Calculated properties

L12 AuCu3 (space group Pm-3m) was studied in r2SCAN, where its density equals 12.38 g/cm³, its energy above competing phases equals -11 meV/atom, its cohesive energy equals 3.81 eV/atom and its states at Fermi level equals 0.26 per eV per atom.
Within r2SCAN, Ca2AlTaO6 (space group P21/c) is found to have a density of 5.77 g/cm³, an energy above competing phases of -30 meV/atom and a cohesive energy of 6.63 eV/atom.